{"compound": "α-cristobalite SiO2(101) with 4.9 single silanols per nm²", "system": "band of the O-H stretch of OH bonded to Hf (the higher in wavenumber of 2 such; one mode per cell) at the reacting site after the step Hf-O-H* + SiCl4 → Hf-O-SiCl3* + HCl (earlier: HfCl4 binds at O-H and loses Cl as HCl, then H2O replaces the grafted group's Cl with OH, releasing HCl (three times)), 1.6 nm² cell", "method": "DFT-PBEsol", "remark": "not checked against measurements; a dipole slope is far from the other methods'; the product may have lower forms", "surface-normal component of the infrared intensity per cell [km/mol]": 3.3}
{"compound": "H-covered Si(001)-2×1", "system": "band of the Si-H stretch of SiH bonded to two Si (one mode per cell) at the reacting site after the step H* + H* → H2(g) (with both atoms from the first of two neighbouring top atoms that aren't dimerised (SiH-H and SiH-H); each site atom also has an outer H), 2.4 nm² cell", "method": "DFT-PBEsol", "remark": "not checked against measurements; the product may have lower forms", "surface-normal component of the infrared intensity per cell [km/mol]": 11}
{"compound": "β-Si3N4(0001) with 6.0 NH2 and 6.0 NH per nm²", "system": "band of the N-H stretch of NH bonded to Mo and N (mixed with the antisymmetric N-H stretch of hydrogen-bonded NH2 bonded to N; one mode per cell) at the reacting site after the step N-MoF5* + N2H4 → N-MoF4(NHNH2)* + HF (earlier: MoF6 binds at N-H and loses F as HF; one surface proton had also moved), 1.5 nm² cell", "method": "DFT-PBEsol", "remark": "not checked against measurements; the product may have lower forms; rough, from few k-points", "IR band intensity per simulation cell (sum over both field directions parallel to the surface) [km/mol]": 3.2}